Simulation summary

## 2H-WSSe (space group P6₃mc), freestanding sheet, 4 monolayers
r2SCAN+D3(BJ) results
remark: doubtful
work function: 5.84 eV

## gallium monophosphide(0001) surface (space group R3̄m), 18.9 Å slab
r2SCAN+D3(BJ) results
work function: 4.78 eV
observed: GaP (F-43m): work function = 4.7 eV

## VW intermetallic (space group Cmmm), (010) surface plane, 6.6 Å slab
DFT (PBEsol) results
work function: 4.93 eV

## disilver monofluoride(101̄0) surface (space group P3̄m1), 7.5 Å slab
MS2 results
work function: 4.69 eV

## D023 zirconium trialuminide(100) surface (space group I4/mmm), 6.0 Å slab
DFT (PBE) results
work function: 4.28 eV
observed: ZrAl3 (phase not stated): work function = 3.31 eV (1400 K, approximate)

## Fe₂PCl (space group P4mm), freestanding sheet, 3 monolayers
r2SCAN+rVV10 results
remark: doubtful
work function: 3.56 eV

## La2Al2I (space group P63/mmc), (11-20) surface, 4.4 Å film
r2SCAN+SOC results
work function: 3.24 eV

## tantalum niobium phosphide TaNb₅P₆ (space group Imm2), (010) surface plane, 15.1 Å slab
DFT (PBEsol) results
work function: 4.67 eV

## Ta2WS6 (space group Cm), sheet, 1 layer
DFT (PBEsol) results
work function: 5.97 eV

## vanadium ruthenium silicide VRuSi (space group F4̄3m), (110) surface plane, 6.0 Å slab
DFT (PBEsol) results
work function: 4.30 eV

## ZrCoNiSi2 (space group I-4m2), (100) surface, 3.7 Å film
DFT (LDA) results
work function: 4.57 eV

## delta-titanium(III) nitride(110) surface, 10.4 Å slab
DFT (PBE) results
work function: 3.12 eV
observed: TiN (Fm-3m): work function = 3.75 eV

## face-centered cubic metallic silver(001) surface, 10.1 Å slab
DFT (PBEsol) results
work function: 4.33 eV
observed: work function = 4.64 eV (fcc, single crystal, (001) face)

## zinc monoxide, film, in (101̄0) orientation,, thickness ~11 Å, Mn replacing the outermost Zn atoms
DFT (PBE) results
work function: 3.83 eV

## Ni₂AuIn₂ intermetallic (space group P3m1), (112̄0) surface plane, 8.6 Å slab
DFT (r2SCAN) results
work function: 4.48 eV

## 1T-TiSSe (space group P3m1), freestanding sheet, 2 monolayers
DFT (r2SCAN) results
remark: doubtful
work function: 5.58 eV